Simulation summary

## one He atom on free-standing monolayer 1H-WS2 with a vacancy of one W and three of its S neighbours (cut from the upper face)
r2SCAN+rVV10 results
remark: r2SCAN+rVV10 missed its lab check on the few such cases measured; the defect has reconstructed, with an atom moved to another site
energy relative to the free gas (at the transition state for passing through): 1.96 eV
adsorption energy (in its physisorption well on the upper side, negative if bound): -0.013 eV
adsorption energy (in its physisorption well on the way out below, negative if bound): -0.022 eV
barrier to pass through the sheet from its physisorption well on the upper side: 1.97 eV

## single O₂ molecule on a free-standing h-BN monolayer containing a ten-atom hole of two fused rings, with one H on each of its 8 rim atoms, side-asymmetric relaxed defect, upper side defined by convention
rev-vdW-DF2 on r2SCAN+rVV10 geometries results
remark: r2SCAN+rVV10 missed its lab check on the few such cases measured; the molecule can also react with the sheet; partly strain, at r2SCAN+rVV10's lattice constant
energy relative to the free gas (at the transition state for passing through): 0.037 eV
barrier to pass through the sheet from its physisorption well on the upper side: 0.144 eV